Calculated properties

tantalum niobium phosphide (TaNbP₂) (Imm2), V_Nb[0] defect, 36-atom host supercell, chemical potentials taken from the elemental phases by rev-vdW-DF2 (remark: doubtful: it includes the strain energy of another functional's geometry) -> formation energy 4.42 eV
Zn₄S₂SeTe (Pm), Zn_Te[0] defect, 32-atom host supercell, chemical potentials taken from the elemental phases by LDA (remark: doubtful: it includes the strain energy of another functional's geometry) -> formation energy 4.06 eV
Zn₅S₃Se₂ (Cm), V_S[0] defect (site 3 of 3), 30-atom host supercell, chemical potentials taken from the elemental phases by PET-OMAD-S (machine-learned potential) -> formation energy 3.66 eV
AlIn2GaO6 (P-6m2), neutral Al-on-Ga antisite, 40-atom cell, from the pure elements by r2SCAN (remark: doubtful: it includes the strain energy of another functional's geometry) -> formation energy -2.77 eV
manganese nickel fluoride (MnNiF₄) (Cmmm), Fᵢ[0] defect, 24-atom host supercell, chemical potentials taken from the elemental phases by PBEsol -> formation energy -1.00 eV
LiCoAs (P4/nmm), neutral Co vacancy, 24-atom cell, from the pure elements by PW91 (remark: doubtful: it includes the strain energy of another functional's geometry) -> formation energy 0.72 eV
Cu₂FeSSe₂ (P3m1), V_Se[0] defect (site 2 of 4), 36-atom host supercell, chemical potentials taken from the elemental phases by PET-OMat-S (machine-learned potential) -> formation energy 0.93 eV
magnesium copper phosphide (MgCuP) (Pnma), V_Cu[0] defect, 24-atom host supercell, chemical potentials taken from the elemental phases by r²SCAN+rVV10 (remark: doubtful: it includes the strain energy of another functional's geometry) -> formation energy 0.38 eV
S-phase MgCuAl₂, V_Mg[0] defect, 32-atom host supercell, chemical potentials taken from the elemental phases by r²SCAN+D3(BJ) (remark: doubtful: it includes the strain energy of another functional's geometry) -> formation energy 1.64 eV
SrSi2 (P4132), neutral Sr vacancy, 24-atom cell, Sr-rich by r2SCAN -> formation energy 2.80 eV
Ge7Si (P3m1), neutral Ge vacancy (site 6 of 7), 32-atom cell, Ge-rich by PBE (remark: doubtful) -> formation energy 2.12 eV
L12 LaPd3 (Pm-3m), neutral La vacancy, 32-atom cell, Pd-rich by r2SCAN (remark: doubtful) -> formation energy 1.94 eV
HfTaNb2N4 (Pmm2), neutral Nb-on-Hf antisite, 32-atom cell, from the pure elements by PET-OMat-S (machine-learned potential) -> formation energy 1.39 eV
hafnium zirconium niobium nitride (HfZr₃Nb₂N₆) (P-6m2), V_Zr[0] defect (site 1 of 2), 48-atom host supercell, chemical potentials taken from the elemental phases by PET-MAD-S 1.6 (machine-learned potential) -> formation energy 3.51 eV
LaYSc2O6 (R3), neutral Sc vacancy (site 1 of 2), 30-atom cell, from the pure elements by MACE-MPA-0 (machine-learned potential) -> formation energy 9.91 eV
Ge₃Si₃N₈ (R3), V_N[0] defect (next to 3 Ge), 28-atom host supercell, chemical potentials taken from the elemental phases by PET-OMat-S (machine-learned potential) -> formation energy 2.04 eV